Computed values

crystal & method & remark & enthalpy of formation [eV/atom] & observed \\
\hline
CsCl-type CoAl & DFT (r2SCAN) & doubtful: it includes the strain energy of another functional's geometry & -0.5 & formation enthalpy = -26.4 kcal/mol (298 K) \\
orthorhombic perovskite CaHfS₃ & DFT-PBEsol & - & -1.8 & - \\